Simulation summary

According to rev-vdW-DF2, trigonal GaScB2N4 (P3m1) has a D(E) averaged from about 0.2 eV below to about 0.2 eV above EF of 0.605 states/eV per atom.